[hybrid DFT (HSE06)] Al2PSb in R3m, No. 160, [0001] axis strained uniaxially by +0.75%: lowest ω_opt(Γ) (< 0 if imaginary) = 48.07 cm⁻¹
[DFT (PBEsol)] ZrIn2Al in I-4m2, No. 119: lowest ω_opt(Γ) (< 0 if imaginary) = 77.21 cm⁻¹
[DFT (r2SCAN)] Cs2Na3H5 in C2/m, No. 12: lowest ω_opt(Γ) (< 0 if imaginary) = 47.49 cm⁻¹, average high-frequency dielectric constant = 3.023, n_avg (long-wavelength limit, mean over directions) = 1.739
[DFT (PBEsol)] NiAlGe in F-43m, No. 216: lowest ω_opt(Γ) (< 0 if imaginary) = 212.2 cm⁻¹